{"formula": "FeGe₂MnY", "sg": "F222", "xc": "DFT (LDA)", "net magnetic moment μ [μB/atom]": 0.57}
{"formula": "Al₂O₅V(001)", "sg": "Cmcm", "case": "film 14.3 angstroms in thickness", "xc": "hybrid DFT (HSE06)", "net magnetic moment μ [μB/atom]": 0.12}
{"formula": "IrIn2BiO8", "sg": "Cmmm", "xc": "r²SCAN+rVV10", "remark": "not the ground state", "net magnetic moment μ [μB/atom]": 0.17}
{"formula": "CoMgSc₂(110)", "sg": "P4/mmm", "case": "film 6.6 angstroms in thickness", "xc": "hybrid DFT (HSE06)", "net magnetic moment μ [μB/atom]": 0.07}
{"formula": "H₆K₃Re(110)", "sg": "Fm3̄m", "case": "film 6.0 angstroms in thickness", "xc": "hybrid DFT (HSE06)", "net magnetic moment μ [μB/atom]": 0.20}
{"formula": "Co₃Ni₄Pt₂(110)", "sg": "C2/m", "case": "film 9.7 angstroms in thickness", "xc": "hybrid DFT (HSE06)", "remark": "doubtful: the cells may be in different spin or electronic states, so their differences needn't come from the stated change", "net magnetic moment μ [μB/atom]": 1.19}
{"formula": "DyNi2P2", "sg": "I4/mmm", "xc": "MS0", "net magnetic moment μ [μB/atom]": 0.95}
{"formula": "Ag₃Ti₂", "sg": "I4/mmm", "xc": "HISS", "net magnetic moment μ [μB/atom]": 0.54}
{"formula": "GeTeU(100)", "sg": "I4/mmm", "case": "film 4.1 angstroms in thickness", "xc": "DFT (r2SCAN)", "net magnetic moment μ [μB/atom]": 0.75}
{"formula": "CoO₆PbRu(112̄0)", "sg": "P312", "case": "film 5.0 angstroms in thickness", "xc": "HSEsol", "net magnetic moment μ [μB/atom]": 0.33}
{"formula": "CaFeSn3", "sg": "I4mm", "xc": "DFT (PBEsol)", "net magnetic moment μ [μB/atom]": 0.23}
{"formula": "MgMnNNi₂", "sg": "P4/mmm", "xc": "hybrid DFT (HSE06)", "net magnetic moment μ [μB/atom]": 0.82}
{"formula": "YTiF6", "sg": "Fm-3m", "xc": "DFT (PBEsol)", "net magnetic moment μ [μB/atom]": 0.12}
{"formula": "CaCo₄In₆", "sg": "I4̄2m", "xc": "DFT (PBEsol)", "net magnetic moment μ [μB/atom]": 0.28}
{"formula": "Ga₂Gd", "sg": "P6/mmm", "xc": "hybrid DFT (HSE06)", "net magnetic moment μ [μB/atom]": 2.42}
{"formula": "orthorhombic perovskite O₃ScV", "xc": "DFT (PBEsol)", "net magnetic moment μ [μB/atom]": 0.40}